Crystal & Symmetry & Case & Method & Remark & Result \\
\hline
4H-SiC & P63mc & interstitial Si, 4H polytype, charge +1, spin 1/2, about C1 symmetry, nucleus: Si with 3 C at 1.84 to 1.86 Å and 6 Si at 2.31 to 2.36 Å, part of the defect, 2.36 Å from the atom with the most spin & PBEsol on HSE06 geometries & this charge is never the stable one; probably depends on the cell's size; sensitive to the k-mesh & ∫(ρ↑ − ρ↓) dV over the atom's Voronoi cell 0.035 electrons \\
monoclinic HfO2 & P21/c & Si on Hf's site next to interstitial Cu, charge +2, spin 1/2, about C1 symmetry, nucleus: Hf with 7 O at 2.04 to 2.26 Å, 3.97 Å from the atom with the most spin & HSE & - & ∫(ρ↑ − ρ↓) dV over the atom's Voronoi cell 0.003 electrons; integrated d spin density inside the atomic PAW sphere 0.002 electrons \\